DFT results

formula & symmetry & functional & DOS at the Fermi level [per eV per atom] \\
\hline
orthorhombic CoFrS2 & Immm & r2SCAN+rVV10 & 0.27 \\
orthorhombic Pd2Sr2Ge & Fdd2 & r2SCAN & 0.10 \\
tetragonal CuPt2Mn & P4/mmm & r2SCAN & 0.36 \\
tetragonal Ga16Pt3Y4 & P4/mmm & r2SCAN & 0.22 \\
hexagonal NiTi6Sb2 & P-62m & r2SCAN & 0.65 \\
Mg3Au6In & P21/m & r2SCAN & 0.25 \\
triclinic Al2Mn3Si3 & P-1 & r2SCAN & 0.31 \\
rhombohedral NbTiC & R-3m & r2SCAN & 0.54 \\
monoclinic Al2FeZr & P21/m & r2SCAN & 0.33 \\
hexagonal SnZnNd & P63/mmc & r2SCAN & 0.18 \\
orthorhombic Ag4SrGe2 & Cmmm & r2SCAN & 0.33 \\
PdAu6Zn & I4/mmm & r2SCAN & 0.31 \\